Simulation summary

At the PBE level, AuGaSTe (R3m) shows an atomic volume of 26.8 Å³ per atom. At the PBEsol level, SnGe (R-3m) (biaxially strained by -1.5% in the (11-20) plane) shows an atomic volume of 28.3 Å³ per atom.